{"formula": "TiP2S6", "sg": "Fdd2", "xc": "r²SCAN+rVV10", "bulk modulus B [GPa]": 15}